compound  space group  theory  result
Hg3ZnS2Te2  P3m1  r2SCAN  lattice constant a 4.335 Å; lattice constant c 14.26 Å; density 7.059 g/cm³; mean distance to the nearest neighbour 2.554 Å; shortest distance from Te to its first shell of neighbours 2.656 Å; longest distance from Te to its first shell of neighbours 2.819 Å
AuSi4  Ccce, No. 68  MS-PBEl  formation energy 0.3 eV per atom
Hf3S5Se  R3, No. 146  r²SCAN+rVV10  formation energy -1.8 eV per atom
CoInGe  P4/nmm  r2SCAN  net magnetic moment 0.2 μB per atom